Computed values

Within HSE06 on r²SCAN+rVV10 geometries, a free-standing (100) slab of polar orthorhombic (Pca21) ZrO2 with 6 cation layers (top and bottom surfaces each with 2 adsorbed HF per 26 Å² cell, polar direction c) (remark: this method missed its lab check; sensitive to the arrangement of H; the k-mesh can miss a band edge) is found to have an ionization energy (IE) from the bulk VBM to the mean vacuum level of the two faces of 8.42 eV. Within harmonic transition-state theory on RPBE//rev-vdW-DF2, the reaction CH3N(C)CH2CH2NCH2* → CH3N(C)CH2CH2NCH* + H* on Al/Ni-terminated NiAl(110) is found to have a log10 k_fwd (s⁻¹) at 200 °C of 7.7, a log10 k_fwd (s⁻¹) at 300 °C of 8.7, a log10 k_fwd (s⁻¹) at 400 °C of 9.4 and a log10 of the reverse rate coefficient in s⁻¹ per surface site at 300 °C, for unit coverages of the reacting species of 7.5. Within r²SCAN, a Ta substitutional on Si in 4H-silicon carbide (at a cubic (k) Si lattice site, total spin moment 1 μB in the 0 charge state and 2 μB in the -1 charge state) (remark: one charge would lose its carrier to a band; such values missed their lab check) is found to have a Franck–Condon relaxation energy in charge state 0 after a vertical transition from charge state -1 of 0.33 eV, a Huang-Rhys parameter for charge state 0, from the relaxed geometry of charge state -1 of 11, an effective harmonic phonon energy of the q = 0 potential energy curve in the 0/-1 configuration coordinate diagram of 23 meV, a Franck–Condon relaxation energy in charge state -1 after a vertical transition from charge state 0 of 0.25 eV, a Huang-Rhys parameter for charge state -1, from the relaxed geometry of charge state 0 of 8.6 and an effective harmonic phonon energy of the q = -1 potential energy curve in the 0/-1 configuration coordinate diagram of 21 meV. Within PBE0-D3(BJ)//ωB97X-D3(BJ), gaseous Ir(OAc)2⁺ (triplet, cation of: bis(acetato)iridium) (remark: the singlet is spin-contaminated, so the true gap is probably about twice this) is found to have a relative electronic energy of the singlet (triplet = 0) of 0.25 eV. the gas-phase reaction Al(CH3CH(CH2)CH3)2(acac) → Al(CH3CH(CH2)CH3)(CH3CHCH2)(acac) + CH3 (acac: acetylacetonate) was studied in rev-vdW-DF2//PBE0-D3(BJ) (remark: not checked against measurements), where its ΔrH(298 K) equals 332.6 kJ/mol. An O atom (in C6H20HfLaN3O2; bonded to Hf and La) of the adsorbed product of the step La-O-H* + Hf(NMe2)4 → La-O-Hf(NMe2)3* + HNMe2 (earlier: LaCp3 binds at O-H and loses Cp as CpH, then H2O replaces the grafted group's Cp with OH, releasing CpH (twice)) on α-cristobalite SiO2(101) with 4.9 single silanols per nm² (coverage 0.61 per nm²) was studied in HSE06 ΔSCF on r²SCAN+rVV10 geometries (remark: its lab check passed, but had no case like this; the product may have lower forms), where its binding energy Eb of the oxygen 1s level with respect to the vacuum level of the surface without adsorbates (calibrated to one measured line) equals 534.80 eV and its XPS chemical shift of O 1s from the substrate component equals -3.15 eV. Within r²SCAN, SnO2 (P42/mnm) with Mo on 6.25% of the Sn sites (1.7×10²¹ cm⁻³) (periodic array of neutral dopants, at the undoped r2SCAN lattice, no spin-orbit coupling) (remark: not checked against measurements; dopant states pin the Fermi level, so the carrier count is an estimate) is found to have a Mo character of the CBM of 1.5 % and a CBM spin splitting (minority − majority) of 0.019 eV. Within r²SCAN+rVV10//rev-vdW-DF2, Br adatom layer on the Si-terminated (112) face of tetragonal-phase MoSi2 (1.24 nm² of surface per periodic cell) (remark: not checked against measurements; the surface itself rearranges; may be far too high, as forms that rebuild the surface were set aside) is found to have a ΔEf per adsorbate at 10.5 nm^-2 vs. Br2(g), mean of -1.28 eV. surface-bound SiF on the (321) facet of molybdenum (1.11 nm² of surface per periodic cell) was studied in RPBE//rev-vdW-DF2, where its adsorbate formation energy, averaged over all adsorbates at 0.9/nm², with respect to HF(g), SiH4(g) and H2(g) equals -2.54 eV, its adsorbate formation energy, averaged over all adsorbates at 3.6/nm², with respect to HF(g), SiH4(g) and H2(g) equals -2.42 eV, its adsorbate formation energy, averaged over all adsorbates at 5.4/nm², with respect to HF(g), SiH4(g) and H2(g) equals -2.30 eV, its adsorbate formation energy, averaged over all adsorbates at 7.2/nm², with respect to HF(g), SiH4(g) and H2(g) equals -2.17 eV, its adsorbate formation energy, averaged over all adsorbates at 9.0/nm², with respect to HF(g), SiH4(g) and H2(g) equals -2.05 eV and its adsorbate formation energy, averaged over all adsorbates at 10.8/nm², with respect to HF(g), SiH4(g) and H2(g) equals -1.94 eV. Within B2GP-PLYP-D3(BJ)//ωB97X-D3(BJ), the gas-phase dissociation InMe2(NC4H8) → InMe2 + NC4H8 (ligand: pyrrolidino) (remark: not checked against measurements) is found to have a ΔE_diss(0 K) of 2.70 eV. A vacant As site adjacent to a C substitutional on As in cubic aluminum arsenide (most favourable atomic arrangement for each defect charge) was studied in HSE (remark: it may have changed its form; not checked against measurements), where its ΔEf at -2% biaxial strain in the (001) plane, lowest-energy defect orientation, q = 0 equals -536 meV and its ΔE_form (-1% strain, uniaxial stress ∥ [110], q = 0, most stable orientation) equals -156 meV. the gas-phase ion-pair formation e⁻ + BH(CO) → B(CO)⁺ + H⁻ + e⁻ was studied in CCSD(T)//ωB97X-D3(BJ) (remark: not checked against measurements), where its reaction threshold energy from thermochemistry at 0 K equals 11.85 eV. Within LDA, Ruddlesden-Popper-type Sr2HfO4 (film orientation: (001), biaxial strain: +2%, SG: P42/ncm, axes: ideal RP cell, a ≤ b, T: 0 K, single domain, constant strain) (remark: not checked against measurements) is found to have a relative permittivity normal to the film between −1 and +1 MV/cm of 12.8, a field-induced polarization perpendicular to the film at 1 MV/cm of 1.05 μC/cm² and a stored energy density U (E = 1 MV/cm, out of plane) of 0.52 J/cm³. The (335) face of TiN (titanium nitride) [Fm-3m] (N-terminated (111) vicinal, no reconstruction, lowest-energy step termination at mid-range μ in PBEsol, lowest CN = 3 (N), N step excess of −0.33 atoms per period over bulk and terrace contributions) was studied in LDA on rescaled PBEsol geometries (remark: not checked against measurements), where its work function φ equals 6.01 eV. Measurements on TiN (Fm-3m) find a work function of 3.75 eV. Within r²SCAN with HSE06 band edges, Ni on Ga's site in GaAl7N8 [Cm] (an ordered alloy) (remark: less sure for a partly filled d or f shell; a charge may not be stable; the host's gap may be too narrow; this method missed its lab check) is found to have an ε(+2/+1) − Ev of 0.10 eV and an Ec − ε(+2/+1) of 5.13 eV. the gas-phase reaction Al(dmap)I2 → Al(CH3N(CH2)CH2CH(CH3)O)I + HI (dmap: 1-dimethylamino-2-propoxide) was studied in ωB97M(2)//PBE0-D3(BJ) (remark: the same calculation in ωB97M-V missed its lab check on main-group barriers; the saddle lies below the separated products; a bond opens before this saddle, over an unknown barrier), where its transition-state enthalpy relative to reactants at 298 K, one step equals 280.5 kJ/mol. Within ωB97M-V//r²SCAN+rVV10, the reaction Hf* + F* + SiH4(g) → HfH* + SiH3F(g) at the added Hf atom (originally bonded to 6 F) on (100) surface of HfF4 with one extra HfF4 unit (simulation cell with a 1.52 nm² cross-section parallel to the surface) (remark: not checked against measurements) is found to have a reaction energy of the ligand uptake step of 0.85 eV. A Si dangling bond (backed by three Si, a model of the Pb1 centre) near the interface of SiO2 on Si(001) (model 2) (1.1 Å into the Si from interface 2, total charge 0, reaction: Si• + H2 → Si-H + H) was studied in HSE (remark: one path at one site in one model; the released atom ends up bonded, not free; this method missed its lab check), where its EIS − E(DB⁰) − E(H2, gas) equals 0.23 eV, its transition-state energy, ETS, with the bare neutral dangling bond and H2 in the gas phase as the energy zero equals 1.25 eV, its energy of the final state with respect to the neutral dangling bond plus free H2 equals 0.60 eV and its reaction energy from isolated reactants to isolated products equals 1.23 eV. Y,Ta-codoped polar orthorhombic ZrO2 (Pca2₁) with 12.5% Y and 12.5% Ta on the cation sites (fully relaxed at zero stress, one Zr24Y4Ta4O64 special quasirandom structure, uniform switching path that exchanges the polar and spacer layers) was studied in r²SCAN+rVV10 (remark: not checked against measurements; another path to the same state is lower), where its ferroelectric switching barrier equals 78.9 meV per formula unit. F on O's site next to F on O's site in monoclinic HfO2 [P21/c] (charge 0, on the O site with 3 Hf at 2.04 to 2.14 Å, atom: Hf with 5 O at 2.04 to 2.36 Å and 2 F at 2.20 to 2.58 Å, 1.9 Å from the defect) was studied in HSE06 ΔSCF on r²SCAN geometries (remark: such values missed their lab check, which had only other elements; the frozen core may make Hf's shifts 10 to 20% too large), where its Hf 4f binding energy shift with respect to the pristine bulk equals -0.30 eV. Within RPBE-D3//r²SCAN+rVV10, GaMe3 adsorbed on Ge(100)-(2×1), with one OH and one H on each dimer, and every OH on the same side of the row (molecular adsorbate, areal density 0.78 nm⁻²) (remark: not checked against measurements; at best metastable, as a reacted form is lower in r2SCAN+rVV10) is found to have an adsorption energy E_ads (negative = exothermic) of -0.80 eV. [GaCl6]³⁻ in aqueous solution (octahedrally coordinated, singlet spin state) was studied in ωB97M-V/SMD//B3LYP-D4 with no outer waters, where its partial charge on Ga from IAO population analysis equals 0.61 e and its average net charge per Cl ligand from IAO population analysis equals -0.60 e. Within r²SCAN-D4//ωB97X-D3(BJ), the gas-phase dissociative electron attachment e⁻ + StBu → (CH3)2CS + CH3⁻ (parent molecule: tert-butanethiyl radical) (remark: not checked against measurements) is found to have a reaction threshold energy from thermochemistry at 0 K of 1.34 eV. a wurtzite AlN(0001) capacitor with shorted VN(110) electrodes (single-domain film of 8 cation layers, sharp interfaces, rocksalt VN electrodes strained to the film lattice) was studied in r²SCAN+rVV10 (remark: not checked against measurements; the electrode is strained by up to 7.3%; an electrode reconstructed), where its out-of-plane zero-field polarization of the structure at the film center, relative to the layered hexagonal phase equals 133.8 μC/cm², its electric displacement at the centre of the film equals 132.6 μC/cm² and its out-of-plane strain εzz in the middle of the film (vs. bulk at the same in-plane lattice constants) equals -0.1 %. Ge-doped InAs (F-43m, 6.25% of In sites substituted, 1.1×10²¹ cm⁻³) (non-SOC calculation, ordered array of charge-neutral dopants, undoped r2SCAN+rVV10 cell parameters) was studied in HSE06 on r²SCAN geometries (remark: not checked against measurements), where its dopant-induced shift of the lowest CBM sublevel equals -0.295 eV, its unfolding weight of the lowest-energy CBM sublevel equals 90 %, its energy shift on doping of the second-lowest component of the split conduction band minimum equals 1.598 eV and its spectral weight of the second-lowest level of the split conduction band edge equals 8 %. A surface Al atom (bonded to 5 O, and to F of the adsorbate; 1.9 Å below the adsorbate-free surface's top heavy atom) beside intact adsorbed HfF4 on amorphous Al2O3 surface at a coverage of 7.2 OH per nm² (0.90 nm⁻² coverage) was studied in HSE06 ΔSCF on r²SCAN+rVV10 geometries (remark: its lab check passed, but had no case like this; one small patch, and a learned potential made the glass; the surface is metastable, as it has a lower form; its calibration, in a metal, may not carry over; a bond of the surface opens), where its binding energy Eb of the aluminum 2p3/2 level with respect to the vacuum level of the surface without adsorbates (calibrated to one measured line) equals 79.84 eV. Within B2GP-PLYP-D3(BJ)//ωB97X-D3(BJ), the gas-phase dissociation RhCp(CO)(OH2) → RhCp(CO) + H2O (remark: not checked against measurements; a ground state's spin is unsure) is found to have a ΔE_diss(0 K) of 0.79 eV. Within HSE, HfCoP [Pnma] (at the r2SCAN equilibrium geometry, lattice constants ordered b < a < c) (remark: its Fermi surface is small, so slight doping could change this greatly) is found to have a ρλ along the a axis at constant λ of 271 ×10⁻¹⁶ Ω m², a (ρ₀λ)_b, constant mean free path of 127 ×10⁻¹⁶ Ω m², a ρ₀λ product along c (constant mean free path approximation) of 244 ×10⁻¹⁶ Ω m² and a resistivity times electron mean free path (same λ for all states, from the directional mean of the conductivity) of 192 ×10⁻¹⁶ Ω m². the aqueous half-reaction [Cu(C6H4NO2)(H2O)4]⁺ + e⁻ ⇌ [Cu(C6H4NO2)(H2O)] + 3 H2O (ligand, in any protonation state: picolinate) was studied in LC-ωPBE-D3(BJ)/SMD//B3LYP-D4 with no outer waters and a literature proton hydration energy (remark: the same calculation in ωB97M-V/SMD missed its lab check; the method's mean absolute error on like measurements is 0.44 V; a structure keeps a stray imaginary mode), where its standard potential E° vs. SHE equals 0.48 V. Within PBE0-D3(BJ)//ωB97X-D3(BJ), the electron-attachment-induced fragmentation of vapor-phase SiHBr into SiH⁻ and neutral Br (remark: not checked against measurements) is found to have a reaction threshold energy from thermochemistry at 0 K of 2.40 eV. Within LAK on r²SCAN geometries, a Ga atom (bonded to 4 O at 1.81 to 1.90 Å) (the lower in coupling of 2 such) in amorphous In-Ga mixed oxide with a molar In-to-Ga ratio of 3:1 (defect-free, melt-quenched sample 2) (remark: such values missed their lab check; a learned potential made the glass) is found to have a ⁷¹Ga quadrupolar coupling constant C_Q of -11.2 MHz. Within transition-state theory on optB88-vdW//r²SCAN+rVV10, the reaction [C6H5S]* + HfCl4 → Cl* + [C6H5S]HfCl3 at a full inhibitor layer of benzenethiol (bound by PhSH + NH2* → C6H5S* + NH3; 3.4 per nm²), less one molecule per cell, on a-Si3N4 slab terminated by NH2 (4.3 nm⁻²) and NH (4.3 nm⁻²) (supercell area 1.16 nm², p_gas = 10 Pa) (remark: not checked against measurements; an unconfirmed saddle; its edge-sharing tetrahedra may be unusually reactive; one patch of a glass that a learned potential made; the slab has a lower form; with estimated vibrations) is found to have a log10 of the net turnover frequency in s⁻¹ at 150 °C, neglecting competing reactions of -8.7, a log10 of the net turnover frequency in s⁻¹ at 250 °C, neglecting competing reactions of -5.9 and a log10 of the net turnover frequency in s⁻¹ at 350 °C, neglecting competing reactions of -5.2.